DFT results

- CaRu3O12 in R3c, No. 161: r2SCAN Ca 3d PDOS at EF (states/eV/Ca atom) 0.087, Ru 4d PDOS at EF (states/eV/Ru atom) 0.95, O 2p PDOS at EF (states/eV/O atom) 0.39
- Sr2AgSn in P4/mmm, No. 123: r2SCAN number of electrons in occupied 4d states per Ag atom 9.9, mean energy of the filled silver 4d states measured from the Fermi level -4.86 eV, number of electrons in occupied 5s states per Sn atom 1.8, mean energy of the filled tin 5s states measured from the Fermi level -6.89 eV, number of electrons in occupied 5p states per Sn atom 3.6, mean energy of the filled tin 5p states measured from the Fermi level -1.52 eV